Calculated properties

1. TiN(100) slab, initially bare, with I surface coverage of 8.4 atoms per square nanometre, reaction 1/2 I2(g) → I(surface), 0.71 nm² supercell: rev-vdW-DF2//r2SCAN+rVV10 (remark: not checked against measurements) coverage-averaged reaction energy, 0 → this coverage -1.20 eV, mean ΔE_rxn from 5.6 nm⁻² up to this coverage -0.45 eV
2. rearranged form of amorphous SiO2 with free OH, after adsorbing 5.5 HCl per nm², reaction HCl(g) → HCl(surface, split or whole), 1.45 nm² cell: RPBE//r2SCAN+rVV10 (remark: not checked against measurements; a rebuilt layer, which a real surface needn't reach; its edge-sharing tetrahedra may be unusually reactive; one patch of a glass that a learned potential made) coverage-averaged reaction energy, 0 → this coverage -0.50 eV, mean ΔE_rxn from 4.1 nm⁻² up to this coverage -0.18 eV
3. Br-terminated Si(100)-(2×1), one Br per dimer atom, after substituting F for 5.1 Br per nm², reaction Br(surface) + HF(g) → F(surface) + HBr(g), 1.18 nm² supercell: HSE06//r2SCAN+rVV10 (remark: r2SCAN+rVV10 missed its lab check on metals) coverage-averaged reaction energy, 0 → this coverage -0.18 eV, mean ΔE_rxn from 3.4 nm⁻² up to this coverage -0.12 eV
4. initially clean β-Si3N4(10-10) surface after adsorption of 6.8 HBr molecules per nm², reaction HBr(g) → HBr(surface, split or whole), 1.32 nm² supercell: r2SCAN+rVV10 (remark: not checked against measurements; a rebuilt layer, which a real surface needn't reach) coverage-averaged reaction energy, 0 → this coverage -2.66 eV, mean ΔE_rxn from 4.5 nm⁻² up to this coverage -0.63 eV
5. 4H-SiC(000-1):H (one H per top C atom) following adsorption of 6.1 H per square nanometre, reaction 1/2 H2(g) → H(surface), 0.98 nm² supercell: RPA@PBEsol//r2SCAN+rVV10 (remark: r2SCAN+rVV10 missed its lab check on metals; a rebuilt layer, which a real surface needn't reach; on the hexagonally stacked one of this polytype's two terraces) coverage-averaged reaction energy, 0 → this coverage 0.13 eV
6. Nb(110) + 1.1 S/nm² (adsorbed on the bare surface), reaction S(g) → S(surface), 0.92 nm² supercell: RPBE//r2SCAN+rVV10 (remark: r2SCAN+rVV10 missed its lab check) coverage-averaged reaction energy, 0 → this coverage -6.05 eV
7. diamond(111), with one H on each top C atom, after adsorbing 13.7 H per nm², reaction 1/2 H2(g) → H(surface), 0.88 nm² supercell: rev-vdW-DF2//r2SCAN+rVV10 (remark: r2SCAN+rVV10 missed its lab check on metals; a rebuilt layer, which a real surface needn't reach) coverage-averaged reaction energy, 0 → this coverage 0.21 eV, mean ΔE_rxn from 9.1 nm⁻² up to this coverage -0.15 eV
8. AlN(10-10) whose top Al and N atoms carry one OH and one H respectively, after Br has displaced 2.2 OH per nm², reaction OH(surface) + 1/2 Br2(g) → Br(surface) + 1/2 O2(g) + 1/2 H2(g), 0.93 nm² supercell: HSE06//r2SCAN+rVV10 (remark: not checked against measurements; the starting surface has a lower form) coverage-averaged reaction energy, 0 → this coverage 1.96 eV
9. rearranged form of fluorinated α-Al2O3(1-102), with terminal F and bridging F, after replacing 2.5 O per nm² by 2 F each, reaction O(surface) + 2 HF(g) → 2 F(surface) + H2O(g), 1.22 nm² supercell: r2SCAN+rVV10 (remark: not checked against measurements; a rebuilt layer, which a real surface needn't reach) coverage-averaged reaction energy, 0 → this coverage -1.89 eV, mean ΔE_rxn from 1.6 nm⁻² up to this coverage -1.84 eV
10. initially bare W(110), after adsorbing 4.7 N per nm², reaction 1/2 N2(g) → N(surface), 0.85 nm² cell: rev-vdW-DF2//r2SCAN+rVV10 (remark: r2SCAN+rVV10 missed its lab check) coverage-averaged reaction energy, 0 → this coverage -1.98 eV, mean ΔE_rxn from 3.5 nm⁻² up to this coverage -1.73 eV
11. Cl-terminated Ge(100)-(2×1), one Cl per dimer atom, after substituting F for 3.1 Cl per nm², reaction Cl(surface) + HF(g) → F(surface) + HCl(g), 1.28 nm² supercell: HSE06//r2SCAN+rVV10 (remark: r2SCAN+rVV10 missed its lab check on metals) coverage-averaged reaction energy, 0 → this coverage 0.33 eV, mean ΔE_rxn from 1.6 nm⁻² up to this coverage 0.33 eV
12. GaN(10-10) slab, initially bare, with Cl surface coverage of 12.2 atoms per square nanometre, reaction HCl(g) → Cl(surface) + 1/2 H2(g), 0.99 nm² supercell: rev-vdW-DF2//r2SCAN+rVV10 (remark: not checked against measurements; a rebuilt layer, which a real surface needn't reach) coverage-averaged reaction energy, 0 → this coverage -0.47 eV